DFT results

formula, space group, case, method, remark, result
Ta4Mo, R-3m, -, PET-MAD-S 1.6 (machine-learned potential), without LO-TO splitting, ω_max(Γ) 183 cm-1
LiInS2, Pna21, "neutral Li-on-In antisite, 32-atom cell", r²SCAN, -, total magnetization of the cell 2 Bohr magnetons; largest single-site spin moment (m_max) 0.395 Bohr magnetons
Ag2AlCu, P4mm, "Ga substitutional on Al (Ga_Al), on 1 of 8 sublattice sites", optPBE-vdW, doubtful: it includes the strain energy of another functional's geometry, substitution energy E_sub 0.38 eV
Pd3AgS4, P42/m, "neutral Pd vacancy (site 2 of 2), 32-atom cell, from the pure elements", r²SCAN+rVV10, -, formation energy 2.35 eV